DFT results

formula  symmetry  functional  result
RaU2O7  I41/amd  DFT (r2SCAN)  volume 15.7 Å³/atom
Ir3CrLa2P4  P-4m2  DFT (r2SCAN)  elastic constant (C11) 260 GPa; elastic constant (C12) 106 GPa; elastic constant (C13) 107 GPa; elastic constant (C33) 248 GPa; elastic constant (C44) 91.2 GPa; elastic constant (C66) 74.6 GPa